formula, case, functional, remark, result
Si, "interstitial Re atom, μ_tot(q = 0) = 1 μB, μ_tot(q = -1) = 2 μB", DD-r2SCAN + one-dimensional multiphonon theory with HSE06 coupling, "the spin is unsure; such values missed their lab check badly, and real capture can be far faster", "electron-capture cross section of the 0 charge state at 300 K, direct multiphonon process 7.7e-17 cm²"
4H-SiC, "interstitial Pt atom, μ_tot(q = +2) = 0 μB, μ_tot(q = +1) = 1 μB", HSE06 + one-dimensional multiphonon theory, "such values missed their lab check badly, and real capture can be far faster", "hole-capture cross section of the +1 charge state at 300 K, direct multiphonon process 4.6e-17 cm²; hole-capture cross section of the +1 charge state at 150 K, direct multiphonon process 9.2e-18 cm²; hole-capture cross section of the +1 charge state at 450 K, direct multiphonon process 8.7e-17 cm²; direct multiphonon rate coefficient for hole capture at T = 300 K into the defect with initial charge q = +1 4.2e-10 cm³/s; activation energy of the hole capture cross section near 300 K for charge state +1 0.05 eV"